Relaxed structures from a DFT study of TaCp2 adsorbed on N-terminated ε-TaN(10-11)

They can include metastable forms and reference structures, such as a clean host or a free molecule. Learned potentials proposed many of the starting structures, and made any amorphous part.

A slab (C10H10N84Ta85), relaxed in rev-vdW-DF2 with the first 98 atoms held:
189
Lattice="14.9646 0 0 -5.2147 13.088 0 0 0 27.5" pbc="T T F"
N 11.251 1.442 6
N 1.955 3.312 6
N 7.623 5.182 6
N -1.673 7.051 6
N 3.996 8.921 6
N 9.664 10.791 6
N 0.368 12.661 6
Ta 7.607 0.112 6.553
Ta 13.276 1.981 6.553
Ta 3.98 3.851 6.553
Ta 9.648 5.721 6.553
Ta 0.352 7.59 6.553
Ta 6.02 9.46 6.553
Ta -3.276 11.33 6.553
N 3.023 0.073 6.961
Ta 1.599 1.541 6.961
N 8.692 1.943 6.961
Ta 7.267 3.411 6.961
N -0.604 3.812 6.961
Ta -2.029 5.281 6.961
N 5.064 5.682 6.961
Ta 3.64 7.15 6.961
N 10.732 7.552 6.961
Ta 9.308 9.02 6.961
N 1.436 9.422 6.961
Ta 0.012 10.89 6.961
N 7.105 11.291 6.961
Ta 5.68 12.76 6.961
Ta 4.886 1.101 7.369
Ta 10.555 2.971 7.369
Ta 1.259 4.841 7.369
Ta 6.927 6.711 7.369
Ta -2.369 8.58 7.369
Ta 3.3 10.45 7.369
Ta 8.968 12.32 7.369
N -0.182 1.239 7.922
N 5.487 3.109 7.922
N 11.155 4.979 7.922
N 1.859 6.848 7.922
N 7.527 8.718 7.922
N -1.769 10.588 7.922
N 3.9 12.457 7.922
N 6.716 0.673 8.447
N 12.385 2.542 8.447
N 3.089 4.412 8.447
N 8.757 6.282 8.447
N -0.539 8.151 8.447
N 5.129 10.021 8.447
N -4.167 11.891 8.447
Ta 8.741 1.212 9
Ta -0.555 3.081 9
Ta 5.113 4.951 9
Ta 10.782 6.821 9
Ta 1.486 8.69 9
Ta 7.154 10.56 9
Ta -2.142 12.43 9
Ta 12.029 0.772 9.408
N 4.157 1.173 9.408
Ta 2.733 2.641 9.408
N 9.826 3.043 9.408
Ta 8.401 4.511 9.408
N 0.529 4.912 9.408
Ta -0.895 6.381 9.408
N 6.198 6.782 9.408
Ta 4.773 8.251 9.408
N -3.098 8.652 9.408
Ta 10.442 10.12 9.408
N 2.57 10.521 9.408
Ta 1.146 11.99 9.408
N 8.239 12.391 9.408
Ta 0.352 0.332 9.816
Ta 6.02 2.201 9.816
Ta 11.689 4.071 9.816
Ta 2.393 5.941 9.816
Ta 8.061 7.811 9.816
Ta -1.235 9.68 9.816
Ta 4.433 11.55 9.816
N 10.248 0.469 10.369
N 0.952 2.339 10.369
N 6.62 4.209 10.369
N 12.289 6.078 10.369
N 2.993 7.948 10.369
N 8.661 9.818 10.369
N -0.635 11.688 10.369
N 7.85 1.772 10.894
N -1.446 3.642 10.894
N 4.223 5.512 10.894
N 9.891 7.382 10.894
N 0.595 9.251 10.894
N 6.263 11.121 10.894
N -3.033 12.991 10.894
Ta 4.206 0.442 11.447
Ta 9.875 2.312 11.447
Ta 0.579 4.181 11.447
Ta 6.247 6.051 11.447
Ta -3.049 7.921 11.447
Ta 2.619 9.79 11.447
Ta 8.288 11.66 11.447
Ta 7.495 -0.001 11.841
Ta 13.195 1.865 11.837
N 5.298 2.281 11.828
N 14.602 0.388 11.854
Ta 3.881 3.743 11.854
N 10.945 4.135 11.875
Ta 9.532 5.607 11.864
N 1.667 6.009 11.853
Ta 0.254 7.477 11.855
N 7.34 7.87 11.864
Ta 5.926 9.347 11.856
N -1.958 9.739 11.857
Ta -3.37 11.212 11.852
N 3.703 11.623 11.853
Ta 1.491 1.431 12.265
Ta 7.166 3.299 12.287
Ta 12.81 5.163 12.273
Ta 3.528 7.049 12.261
Ta 9.192 8.911 12.266
Ta -0.1 10.771 12.268
Ta 5.578 12.652 12.266
N 11.417 1.594 12.802
N 2.094 3.442 12.798
N 7.742 5.299 12.813
N -1.534 7.184 12.797
N 4.133 9.062 12.79
N 9.807 10.921 12.794
N 0.49 12.783 12.779
N 3.299 0.957 13.335
N -0.318 4.721 13.327
N 5.345 6.588 13.322
N 11.006 8.446 13.324
N 1.717 10.328 13.349
N 8.97 2.782 13.409
N 7.397 12.194 13.351
Ta 5.33 1.569 13.855
Ta 1.754 5.354 13.921
Ta 7.439 7.182 13.943
Ta -1.879 9.084 13.936
Ta 3.786 10.957 13.927
Ta 9.477 12.82 13.932
Ta 11.044 3.442 13.955
Ta -0.656 2.908 14.227
N 0.804 1.52 14.325
N 6.402 3.376 14.328
Ta 4.941 4.814 14.275
N 12.081 5.293 14.32
Ta 10.597 6.657 14.261
N 2.8 7.179 14.319
Ta 1.302 8.528 14.271
N 8.47 9.033 14.322
Ta 6.966 10.383 14.272
N -0.809 10.89 14.342
Ta -2.318 12.24 14.265
N 4.888 12.719 14.316
Ta 8.603 0.996 14.418
Ta 11.94 0.749 14.611
Ta 2.688 2.61 14.598
Ta -0.98 6.361 14.6
Ta 4.692 8.221 14.592
Ta 10.371 10.082 14.594
Ta 1.029 12.012 14.592
Ta 8.315 4.376 14.717
N 12.601 2.634 15.068
N 3.185 4.479 15.119
N 8.88 6.29 15.151
N -0.451 8.174 15.164
N 5.207 10.044 15.158
N -4.067 11.905 15.16
N 6.649 0.767 15.354
C 10.277 1.941 16.022
C 9.971 3.431 16.127
Ta 6.41 2.576 16.353
H 11.268 1.644 16.477
C 9.152 1.197 16.595
H 10.735 4.045 16.622
H 3.078 2.292 16.79
C 8.6 3.505 16.862
H 9.349 0.191 16.981
C 4.112 2.436 17.161
H 4.286 4.669 17.329
C 8.296 2.12 17.368
C 4.676 3.689 17.581
H 8.554 4.31 17.605
H 4.631 0.325 17.706
C 4.82 1.388 17.829
H 8.318 1.992 18.457
C 5.724 3.391 18.503
C 5.786 1.979 18.669
H 6.355 4.124 19.002
H 6.47 1.434 19.31

A slab (C10H10N84Ta85), relaxed in rev-vdW-DF2 with the first 98 atoms held:
189
Lattice="14.9646 0 0 -5.2147 13.088 0 0 0 27.5" pbc="T T F"
N 11.251 1.442 6
N 1.955 3.312 6
N 7.623 5.182 6
N -1.673 7.051 6
N 3.996 8.921 6
N 9.664 10.791 6
N 0.368 12.661 6
Ta 7.607 0.112 6.553
Ta 13.276 1.981 6.553
Ta 3.98 3.851 6.553
Ta 9.648 5.721 6.553
Ta 0.352 7.59 6.553
Ta 6.02 9.46 6.553
Ta -3.276 11.33 6.553
N 3.023 0.073 6.961
Ta 1.599 1.541 6.961
N 8.692 1.943 6.961
Ta 7.267 3.411 6.961
N -0.604 3.812 6.961
Ta -2.029 5.281 6.961
N 5.064 5.682 6.961
Ta 3.64 7.15 6.961
N 10.732 7.552 6.961
Ta 9.308 9.02 6.961
N 1.436 9.422 6.961
Ta 0.012 10.89 6.961
N 7.105 11.291 6.961
Ta 5.68 12.76 6.961
Ta 4.886 1.101 7.369
Ta 10.555 2.971 7.369
Ta 1.259 4.841 7.369
Ta 6.927 6.711 7.369
Ta -2.369 8.58 7.369
Ta 3.3 10.45 7.369
Ta 8.968 12.32 7.369
N -0.182 1.239 7.922
N 5.487 3.109 7.922
N 11.155 4.979 7.922
N 1.859 6.848 7.922
N 7.527 8.718 7.922
N -1.769 10.588 7.922
N 3.9 12.457 7.922
N 6.716 0.673 8.447
N 12.385 2.542 8.447
N 3.089 4.412 8.447
N 8.757 6.282 8.447
N -0.539 8.151 8.447
N 5.129 10.021 8.447
N -4.167 11.891 8.447
Ta 8.741 1.212 9
Ta -0.555 3.081 9
Ta 5.113 4.951 9
Ta 10.782 6.821 9
Ta 1.486 8.69 9
Ta 7.154 10.56 9
Ta -2.142 12.43 9
Ta 12.029 0.772 9.408
N 4.157 1.173 9.408
Ta 2.733 2.641 9.408
N 9.826 3.043 9.408
Ta 8.401 4.511 9.408
N 0.529 4.912 9.408
Ta -0.895 6.381 9.408
N 6.198 6.782 9.408
Ta 4.773 8.251 9.408
N -3.098 8.652 9.408
Ta 10.442 10.12 9.408
N 2.57 10.521 9.408
Ta 1.146 11.99 9.408
N 8.239 12.391 9.408
Ta 0.352 0.332 9.816
Ta 6.02 2.201 9.816
Ta 11.689 4.071 9.816
Ta 2.393 5.941 9.816
Ta 8.061 7.811 9.816
Ta -1.235 9.68 9.816
Ta 4.433 11.55 9.816
N 10.248 0.469 10.369
N 0.952 2.339 10.369
N 6.62 4.209 10.369
N 12.289 6.078 10.369
N 2.993 7.948 10.369
N 8.661 9.818 10.369
N -0.635 11.688 10.369
N 7.85 1.772 10.894
N -1.446 3.642 10.894
N 4.223 5.512 10.894
N 9.891 7.382 10.894
N 0.595 9.251 10.894
N 6.263 11.121 10.894
N -3.033 12.991 10.894
Ta 4.206 0.442 11.447
Ta 9.875 2.312 11.447
Ta 0.579 4.181 11.447
Ta 6.247 6.051 11.447
Ta -3.049 7.921 11.447
Ta 2.619 9.79 11.447
Ta 8.288 11.66 11.447
N 14.576 0.426 11.834
Ta 9.549 5.608 11.844
N 1.663 6.009 11.837
Ta 13.154 1.877 11.854
N 5.298 2.267 11.854
Ta 3.879 3.737 11.862
N 10.966 4.144 11.855
Ta 0.243 7.475 11.863
N 7.338 7.872 11.856
Ta 5.926 9.342 11.853
N -1.957 9.746 11.869
Ta -3.369 11.22 11.858
N 3.711 11.607 11.858
Ta 2.305 13.083 11.851
Ta 1.491 1.428 12.273
Ta 7.162 3.302 12.26
Ta 12.818 5.18 12.276
Ta 3.529 7.036 12.267
Ta 9.197 8.906 12.269
Ta -0.1 10.782 12.27
Ta 5.561 12.647 12.273
N 11.38 1.573 12.813
N 2.102 3.428 12.796
N 7.768 5.317 12.785
N -1.547 7.172 12.818
N 4.139 9.053 12.797
N 9.798 10.927 12.784
N 0.522 12.794 12.79
N 3.335 0.96 13.346
N 8.969 2.835 13.333
N -0.302 4.668 13.346
N 5.353 6.557 13.343
N 11.017 8.464 13.347
N 1.714 10.308 13.334
N 7.366 12.177 13.344
Ta 5.403 1.601 13.923
Ta 11.041 3.476 13.939
Ta 1.773 5.315 13.854
Ta 7.413 7.203 13.933
Ta 3.794 10.947 13.936
Ta 9.383 12.808 13.868
Ta -1.857 9.058 13.957
Ta 8.573 1.039 14.268
N 0.754 1.521 14.304
N 6.427 3.439 14.314
Ta 4.939 4.78 14.283
N 12.059 5.308 14.296
Ta 10.585 6.661 14.262
N 2.806 7.145 14.329
Ta 1.309 8.516 14.256
N 8.491 9.02 14.333
Ta 6.985 10.371 14.274
N -0.807 10.9 14.338
Ta -2.297 12.278 14.296
N 4.843 12.764 14.333
Ta -0.749 2.954 14.47
Ta 11.935 0.759 14.615
Ta 8.305 4.493 14.595
Ta -0.929 6.211 14.632
Ta 4.695 8.218 14.605
Ta 10.347 10.129 14.582
Ta 1.072 11.963 14.594
Ta 2.671 2.499 14.663
N -0.418 8.135 15.149
N 6.819 0.704 15.156
N 12.376 2.589 15.222
N 8.846 6.303 15.17
N 5.229 10.039 15.162
N -4.128 12.034 15.193
N 3.143 4.452 15.253
C 0.851 5.396 16.002
C -0.376 4.534 16.23
Ta 0.839 0.766 16.255
C 2.134 4.516 16.337
H 0.897 6.306 16.62
C 0.079 3.138 16.661
C 1.587 3.077 16.702
H -1.136 4.919 16.936
H 2.617 4.953 17.231
H -0.486 2.84 17.547
H 9.154 11.328 17.489
H -3.108 11.301 17.61
H 2.031 2.833 17.674
C -3.755 12.111 17.938
C 9.792 12.12 17.875
C 14.554 0.293 18.336
C 1.896 0.277 18.432
H 13.517 0.615 18.405
H 2.927 0.577 18.598
C 0.731 1.049 18.71
H 0.716 2.047 19.137
